Simulation summary

MnFeSb (manganese iron antimonide) in F-43m, #216, double counting: fixed, kelvin: 600; r2SCAN+DMFT at 600 K with a fixed double counting, paramagnetic; paramagnet's gap by DMFT 0.0 eV; paramagnet's largest lasting local moment along one axis by DMFT 3.36 μB; largest instantaneous local moment along one axis by DMFT 3.59 μB
Cu2ZnSiSe4 in P-42_1m, #113; HSE06 hybrid DFT; computed band gap 1.64 eV; vs measured: Cu2ZnSiSe4 (orthorhombic, wurtzite-derived, Pmn21): band gap 2.2 eV
YMnFeO4 (yttrium manganese iron oxide) in P2/m, #10; r2SCAN meta-GGA; largest atomic moment 3.82 μB; magnetisation 0.00 T; lead of parallel spins over the best other order -192 meV per magnetic atom
intermetallic Ta3W2Ni4 in R-3m, #166; r2SCAN meta-GGA; volume 13.9 Å³ per atom